- monoclinic ZrO2 (No. 14), chlorine–gallium complex (Cl_O–Ga_Zr), charge state 0, at the O site coordinated by 3 Zr at 2.05–2.16 Å: r²SCAN (remark: such values missed their lab check) initial-state O 1s core-level binding energy shift relative to the pristine crystal for an atom 5.2 Å from the defect center 0.21 eV, initial-state O 1s core-level binding energy shift relative to the pristine crystal for an atom 5.3 Å from the defect center -0.14 eV, initial-state O 1s core-level binding energy shift relative to the pristine crystal for an atom 5.4 Å from the defect center 0.23 eV